amorphous In-Ga oxide (In:Ga = 2:1), In atom (bonded to 5 O at 2.10 to 2.17 Å), defect-free, quenched sample 4 / HSE06 on r²SCAN geometries (remark: such values missed their lab check, which had only other elements; a learned potential made the glass; the sign means little, as η is near 1) / quadrupole coupling constant C_Q of ¹¹⁵In -210 MHz
amorphous In-Ga-Zn oxide (In:Ga:Zn = 5:1:6), In atom (bonded to 6 O at 2.10 to 2.37 Å), defect-free, quenched sample 5 / HSE06 on r²SCAN geometries (remark: such values missed their lab check, which had only other elements; a learned potential made the glass) / quadrupole coupling constant C_Q of ¹¹⁵In -146 MHz
a-In-Ga-O (cation ratio In:Ga = 1:1), In atom (bonded to 5 O; 3.39 Å from the defect) at an O vacancy holding one H (charge +1; as H on metal; the missing O was bonded to 1 In and 2 Ga; nearest metals Ga at 1.6 Å, In at 2.2 Å, Ga at 2.8 Å, In at 3.4 Å and Ga at 3.6 Å) / HSE06 on r²SCAN geometries (remark: such values missed their lab check, which had only other elements; a learned potential made the glass; includes a lasting rearrangement of the glass) / quadrupole coupling constant C_Q of ¹¹⁵In 247 MHz
amorphous In-Zn oxide (In:Zn = 1:1), In atom (bonded to 6 O at 2.08 to 2.32 Å), defect-free, quenched sample 5 / r2SCAN meta-GGA (remark: such values missed their lab check, which had only other elements; a learned potential made the glass) / quadrupole coupling constant C_Q of ¹¹⁵In -182 MHz / EFG asymmetry parameter η 0.83